a-InGaZnO (In:Ga:Zn = 2:3:1) with one O atom replaced by N
functional: HSE06
remark: a learned potential made the glass; not checked against measurements, and a related check on crystals missed; a single hole may be bound too weakly
site-to-site σ of the effective U: 0.71 eV